formula, symmetry, system, functional, result
IrCuAl₂, Cmme, pressure: 6 GPa, MN15-L, average DOS within approximately ±0.2 eV of the Fermi level 0.073 states/eV per atom
Nb₂V₃Mo₂, R-3m, -, r²SCAN+SOC, average DOS within approximately ±0.2 eV of the Fermi level 1.136 states/eV per atom
CaMn₂P₂, P-3m1, -, PBEsol, "average DOS within approximately ±0.2 eV of the Fermi level 0.662 states/eV per atom; spin polarisation of the electronic states near the Fermi level 14.24 %; highest spin magnetic moment among all atomic sites 1.735 Bohr magnetons; magnetocrystalline anisotropy per atom (positive favours an easy axis over an easy plane) -0.083 meV atom⁻¹; volumetric magnetocrystalline anisotropy Kmc (positive for easy axis, negative for easy plane) -0.828 MJ/m³; local orbital moment on the most magnetic species 0.009 Bohr magnetons"
Ti₃MoSi₄, Pmmm, "(001) biaxial strain, ε = +3%", HSE06, average DOS within approximately ±0.2 eV of the Fermi level 0.294 states/eV per atom